Calculated properties

crystal & symmetry & case & theory & formation energy per atom [eV per atom] & expt. \\
\hline
Ag2BeGeS4 & I-4 & - & r²SCANh & -0.56 & - \\
Ge$_2$O$_{48}$PtSi$_{21}$ & C2 & - & DFT (r2SCAN) & -2.75 & - \\
Ag$_2$Bi$_2$La & P4/nmm & - & r²SCAN+rVV10 & -0.33 & - \\
ClCrTe & Pmmn & - & r²SCAN+rVV10 & -0.92 & - \\
CrPt$_2$ & I4/mmm & no spin & DFT (r2SCAN) & -0.14 & - \\
K4Ni3O6 & P1 & - & r²SCAN+U & -1.31 & - \\
F$_{32}$H$_{16}$N$_{16}$O$_{48}$ThXe$_{15}$ & Cm & - & r²SCAN+D4 & -0.67 & - \\
NaCl-type dysprosium antimonide & - & - & DFT (r2SCAN) & -1.39 & - \\
Ni2B & I4/mcm & - & r²SCAN+rVV10 & -0.30 & formation enthalpy = -63.8 kJ/mol, or -0.22 eV/atom (tetragonal, 298 K) \\
Na$_6$O$_{36}$Ru$_5$Sr$_{18}$Tl & P-3 & - & DFT (r2SCAN) & -2.37 & - \\
CaZr4Se8 & R-3m & - & DFT (r2SCAN) & -1.70 & - \\
Se$_4$SnZr & P-3m1 & - & r²SCAN+rVV10 & -1.01 & - \\
Pd$_4$Zr$_3$ & R-3 & - & DFT (r2SCAN) & -0.72 & - \\
Na$_2$OS$_2$Ti & P2$_1$/c & - & DFT (r2SCAN) & -1.95 & - \\
CFe$_2$GdSi & Cmcm & - & DFT (r2SCAN) & -0.40 & - \\
B$_4$Ce$_2$Ir$_3$Ru$_3$ & P2/m & - & DFT (r2SCAN) & -0.69 & - \\
AlGaS$_4$Zn & I-4 & - & DFT (r2SCAN) & -1.04 & - \\
CZr$_3$ & R-3m & - & DFT (PBEsol) & -0.45 & - \\
La3AuN & Pnma & - & r²SCAN+rVV10 & -1.04 & - \\
spinel AgIn$_5$S$_8$ & - & - & r²SCAN+rVV10 & -0.73 & - \\
PtBe16Sn8Ge7As32 & P2 & - & DFT (r2SCAN) & -0.22 & - \\
Ti36O & P-3m1 & no spin & DFT (r2SCAN) & -0.15 & - \\
AgCr$_4$InS$_8$ & F-43m & - & DFT (r2SCAN) & -0.95 & - \\
Cu$_7$Ga$_8$KO$_{16}$ & C2/m & - & DFT (r2SCAN) & -1.52 & - \\